DFT results

* ordered Na0.2Li0.8I (I4/mmm, #139): r2SCAN+rVV10 shifted to the HSE06 gap refractive index at long wavelengths 1.98, electronic permittivity 3.92, refractive index at 589 nm 2.04, birefringence at long wavelengths 0.001, birefringence at 589 nm 0.001, Abbe number 25
* C17H19NO2 (P21): r2SCAN+rVV10 shifted to the HSE06 gap refractive index at long wavelengths 1.78, electronic permittivity 3.15, refractive index at 589 nm 1.83, birefringence at long wavelengths 0.198, birefringence at 589 nm 0.245, Abbe number 18
* Ba1 C2 O6 Rb2 (R-3m, #166): r2SCAN shifted to the HSE06 gap refractive index at long wavelengths 1.58, electronic permittivity 2.50, refractive index at 589 nm 1.59, birefringence at long wavelengths 0.116, birefringence at 589 nm 0.122, Abbe number 63
* C15H9F5N2O (P-1, #2): r2SCAN+rVV10 shifted to the HSE06 gap refractive index at long wavelengths 1.96, electronic permittivity 3.83, refractive index at 589 nm 2.19, birefringence at long wavelengths 0.953, birefringence at 589 nm 1.408, onset of direct absorption at 1 per μm 2.94 eV